Calculated properties

With HSE06 hybrid DFT, we obtain for the (010) surface plane of C11H10Cl2CuIN2S2 in P-1, no. 2 (terminated by HCl over H, from the bulk band edges) an E_vac − E_VBM of 5.63 eV. With r2SCAN+U, we obtain for the (100) surface plane of Mg3Fe2O7 in Cmc2_1, no. 36 (terminated by MgO over O, from the bulk band edges) an E_vac − E_VBM of 5.17 eV. With HSE06 hybrid DFT, we obtain for the (20-1) surface of SrTi2O5 in C2 (ending in half a plane of Sr over O, from the bulk band edges) an E_vac − E_VBM of 5.83 eV. Calculations on the (110) surface plane of GaTaF6 in Fm-3m, no. 225 (terminated by 2 F over GaTaF2, from the bulk band edges) with HSE06 hybrid DFT yield an E_vac − E_VBM of 8.48 eV. Calculations on the (100) surface plane of RhSi3P3 in P2_1, no. 4 (terminated by Si2P over P, from the bulk band edges) with r2SCAN meta-GGA yield an E_vac − E_VBM of 5.66 eV. With HSE06 hybrid DFT, we obtain for the (130) surface plane of hafnium trisulfide in Cmcm, no. 63 (terminated by S over S and HfS, from the bulk band edges) an E_vac − E_VBM of 6.23 eV. With r2SCAN+rVV10, we obtain for the (010) surface of La3SbS6 in Cmc21 (ending in Sb over 2 S, S and 3 La, from the bulk band edges) an E_vac − E_VBM of 5.55 eV. With r2SCAN meta-GGA, we obtain for the (010) surface plane of lanthanum tantalum oxynitride in Fmmm, no. 69 (terminated by O over Ta2N2, from the bulk band edges) an E_vac − E_VBM of 5.25 eV. Calculations on the (100) surface plane of Ba2MgBiSb in Cmc2_1, no. 36 (terminated by Ba2MgBiSb over Ba2MgBiSb, from the bulk band edges) with r2SCAN+rVV10 yield an E_vac − E_VBM of 3.80 eV. With HSE06 hybrid DFT, we obtain for the (121) surface plane of Li3AuS2 in Ibam, no. 72 (terminated by a half layer of Au over Li, from the bulk band edges) an E_vac − E_VBM of 4.94 eV. Calculations on the (-111) surface plane of C26H28CdN4O8 in P-1, no. 2 (terminated by H over H (out of C3H), C, HO (out of H2O2N), H (out of CH3), CH2 (out of CH3), H, HO, HON (out of H2O2N), CH, H, CH2, 3 C (out of C3H), N, C3H and 3 C, from the bulk band edges) with HSE06 hybrid DFT yield an E_vac − E_VBM of 5.73 eV. With r2SCAN meta-GGA, we obtain for the (0001) surface plane of BaAg6F12 in R-3m, no. 166 (terminated by BaAg6F12 over BaAg6F12, from the bulk band edges) an E_vac − E_VBM of 5.94 eV. Calculations on the (11-20) surface plane of LaAlH6 in R-3m, no. 166 (terminated by 2 H over LaAlH2, from the bulk band edges) with HSE06 hybrid DFT yield an E_vac − E_VBM of 6.36 eV. Calculations on the (010) surface plane of Pb2HgCrO6 in P-1, no. 2 (terminated by O over O and CrO, from the bulk band edges) with r2SCAN+rVV10 yield an E_vac − E_VBM of 6.46 eV. With r2SCAN meta-GGA, we obtain for the (100) surface plane of Ir4Ge5 in P-4c2, no. 116 (terminated by Ge over Ge and 4 Ir, from the bulk band edges) an E_vac − E_VBM of 4.58 eV. Calculations on the (100) surface plane of SrLaCrO4 in I4mm, no. 107 (terminated by SrLaCrO4 over SrLaCrO4, from the bulk band edges) with HSE06 hybrid DFT yield an E_vac − E_VBM of 4.29 eV. Calculations on the (100) surface plane of ordered In0.875Al0.125P in F-43m, no. 216 (terminated by a half layer of In over 4 P, from the bulk band edges) with HSE06 hybrid DFT yield an E_vac − E_VBM of 5.11 eV. Calculations on the (001) surface plane of BaLaBS4 in P2_1/m, no. 11 (terminated by Ba over S, from the bulk band edges) with r2SCAN meta-GGA yield an E_vac − E_VBM of 3.67 eV. Calculations on the (20-1) surface plane of Al4TiO8 in C2/m, no. 12 (terminated by O over Al, from the bulk band edges) with HSE06 hybrid DFT yield an E_vac − E_VBM of 10.06 eV. With r2SCAN+U, we obtain for the (001) surface plane of MnTi2O4 in I4_1/a, no. 88 (terminated by 2 O over 2 Ti, from the bulk band edges) an E_vac − E_VBM of 3.84 eV. Calculations on the (100) surface plane of stannous tungstate in P2_13, no. 198 (terminated by O over O, from the bulk band edges) with HSE06 hybrid DFT yield an E_vac − E_VBM of 7.85 eV. Calculations on the (10-17) surface of Ca2SeS in R-3m (ending in half a plane of S over Ca, from the bulk band edges) with HSE06 hybrid DFT yield an E_vac − E_VBM of 5.59 eV. With HSE06 hybrid DFT, we obtain for the (001) surface plane of yttrium molybdate in Pba2, no. 32 (terminated by O over Mo and O, from the bulk band edges) an E_vac − E_VBM of 9.92 eV. With r2SCAN meta-GGA, we obtain for the (101) surface plane of ordered Hf0.5Ti0.5O2 in I-4m2, no. 119 (terminated by O over Hf, from the bulk band edges) an E_vac − E_VBM of 6.31 eV. Calculations on the (110) surface plane of CuTaO3 in C2/m, no. 12 (terminated by O over O and Cu, from the bulk band edges) with HSE06 hybrid DFT yield an E_vac − E_VBM of 6.74 eV. With HSE06 hybrid DFT, we obtain for the (01-12) surface plane of hexagonal elpasolite Cs2NaAlF6 in R-3m, no. 166 (terminated by Cs over F, from the bulk band edges) an E_vac − E_VBM of 7.93 eV. Calculations on the (100) surface plane of Nd3Au3Bi4 in I-43d, no. 220 (terminated by 2 Bi over Nd2Au2, from the bulk band edges) with r2SCAN+rVV10 (remark: 4f levels left out) yield an E_vac − E_VBM of 4.50 eV. With r2SCAN+U+rVV10, we obtain for the (101) surface of CoPO3F·3H2O in P-1 (ending in O over FH, from the bulk band edges) an E_vac − E_VBM of 6.24 eV. With r2SCAN+rVV10, we obtain for the (001) surface plane of MgCdGe2As4 in I-4, no. 82 (terminated by a half layer of As over MgGe, from the bulk band edges) an E_vac − E_VBM of 5.26 eV. Calculations on the (10-11) surface plane of yttrium carbodiimide in R-3c, no. 167 (terminated by CN2 over N, from the bulk band edges) with r2SCAN meta-GGA yield an E_vac − E_VBM of 6.94 eV. Calculations on the (111) surface plane of monoclinic lanthanum nickel manganite (terminated by 2 O over 2 O and O, from the bulk band edges) with HSE06 hybrid DFT yield an E_vac − E_VBM of 6.57 eV. With HSE06 hybrid DFT, we obtain for the (100) surface plane of Ru2Ge3 in P-4c2, no. 116 (terminated by Ge over 2 Ru, from the bulk band edges) an E_vac − E_VBM of 4.51 eV.